Sm5Fe2Ga in I4/mcm, No. 140 by r2SCAN (remark: 4f moments left out) => maximum magnetic moment on an individual atom 2.56 Bohr magnetons, magnetisation μ0M 0.00 T, magnitude of the spin polarization at the Fermi level 0.00 %, energy advantage of parallel spin alignment over the best alternative arrangement -41 meV per magnetic atom
HfFeCu2 in Pmmn, No. 59 by r2SCAN => maximum magnetic moment on an individual atom 2.33 Bohr magnetons, magnetisation μ0M 0.37 T, magnitude of the spin polarization at the Fermi level 16 %, energy advantage of parallel spin alignment over the best alternative arrangement 16 meV per magnetic atom
BaYNiO4 in Pnma, No. 62 by HSE06 (remark: the magnetic order is undecided) => maximum magnetic moment on an individual atom 1.61 Bohr magnetons, magnetisation μ0M 0.13 T
Co7H in R-3m, No. 166 by r2SCAN => maximum magnetic moment on an individual atom 1.98 Bohr magnetons, magnetisation μ0M 1.66 T, magnitude of the spin polarization at the Fermi level 58 %, energy advantage of parallel spin alignment over the best alternative arrangement -8 meV per magnetic atom
TiO(OH) in Pnma by r²SCAN+U => maximum magnetic moment on an individual atom 0.66 Bohr magnetons, magnetisation μ0M 0.00 T, energy advantage of parallel spin alignment over the best alternative arrangement -16 meV per magnetic atom
Ti6IrCu in I4/mmm, No. 139 by r2SCAN => maximum magnetic moment on an individual atom 1.11 Bohr magnetons, magnetisation μ0M 0.63 T, magnitude of the spin polarization at the Fermi level 10 %, energy advantage of parallel spin alignment over the best alternative arrangement 14 meV per magnetic atom
Gd3O4 in C2/m by r²SCAN+rVV10 => maximum magnetic moment on an individual atom 6.86 Bohr magnetons, magnetisation μ0M 0.00 T, energy advantage of parallel spin alignment over the best alternative arrangement -11 meV per magnetic atom
CaAl2TaS6 in P-1 by r2SCAN => maximum magnetic moment on an individual atom 0.36 Bohr magnetons, magnetisation μ0M 0.00 T, magnitude of the spin polarization at the Fermi level 0.00 %, energy advantage of parallel spin alignment over the best alternative arrangement -6 meV per magnetic atom
CuMg2NiO4 in I4/mcm by r²SCAN+U => maximum magnetic moment on an individual atom 1.65 Bohr magnetons, magnetisation μ0M 0.00 T, energy advantage of parallel spin alignment over the best alternative arrangement -123.9 meV per magnetic atom
Fe2PdS4 in I4/m, No. 87 by r²SCAN+rVV10 => maximum magnetic moment on an individual atom 3.16 Bohr magnetons, magnetisation μ0M 0.00 T, energy advantage of parallel spin alignment over the best alternative arrangement -498 meV per magnetic atom
YMn3AlB in Amm2 by r2SCAN => maximum magnetic moment on an individual atom 3.02 Bohr magnetons, magnetisation μ0M 0.00 T, magnitude of the spin polarization at the Fermi level 0.00 %, energy advantage of parallel spin alignment over the best alternative arrangement -6 meV per magnetic atom
rock salt manganese monoxide by HSE06 => maximum magnetic moment on an individual atom 4.25 Bohr magnetons, magnetisation μ0M 0.00 T, energy advantage of parallel spin alignment over the best alternative arrangement -89 meV per magnetic atom; vs experiment: ordered moment 4.79 μB (for Mn)
Cs2(O3)2(O2)Cl2 in Cmmm by r2SCAN (remark: the magnetic order is undecided) => maximum magnetic moment on an individual atom 0.57 Bohr magnetons, magnetisation μ0M 0.08 T, energy advantage of parallel spin alignment over the best alternative arrangement 0.0 meV per magnetic atom
Co3ZnC in Pm-3m by PBEsol => maximum magnetic moment on an individual atom 0.35 Bohr magnetons, magnetisation μ0M 0.24 T, magnitude of the spin polarization at the Fermi level 63 %, energy advantage of parallel spin alignment over the best alternative arrangement 9 meV per magnetic atom
Li5Fe4Co2As6 in P4mm, No. 99 by r2SCAN => maximum magnetic moment on an individual atom 2.78 Bohr magnetons, magnetisation μ0M 0.00 T, magnitude of the spin polarization at the Fermi level 0.00 %, energy advantage of parallel spin alignment over the best alternative arrangement -61 meV per magnetic atom
Mn2NiGe in I-4m2, No. 119 by r2SCAN => maximum magnetic moment on an individual atom 3.60 Bohr magnetons, magnetisation μ0M 0.05 T, magnitude of the spin polarization at the Fermi level 3 %, energy advantage of parallel spin alignment over the best alternative arrangement -164 meV per magnetic atom